When a free-standing 1.94 nm thick (100) film of RuAl [Pm-3m] (13 atomic layers, both faces Al-terminated) is calculated with RPBE on rescaled r2SCAN geometries, the density of states at the Fermi level is 0.682 states/(eV atom).